DFT results

BEEF-vdW predicts that γ-molybdenum monocarbide in P-6m2, hexagonal (-2% axial strain in the [1-100] direction) has a near-Fermi-level density of states (DOS, window half-width ≈ 0.2 eV) of 0.217 states/eV per atom, an average Fermi velocity of 5.470 10⁵ m/s, a strain energy of 7.608 meV atom⁻¹ and a uniaxial stress (tension positive) of -11.45 GPa. HSE predicts that monoclinic ordered Sn0.5Si0.5Sb0.25P0.25As0.5 in C2, monoclinic has a near-Fermi-level density of states (DOS, window half-width ≈ 0.2 eV) of 0.080 states/eV per atom.